DFT results

PBE+D3 run on In6PNAs4 (space group Pmm2, orthorhombic), 1:1 superlattice finished: atomic volume = 26.1 Å3/atom
DFT (LDA) run on TiSe2, ultrathin sheet, bilayer, 0° twist, Se atop Se finished: workfunction = 5.63 eV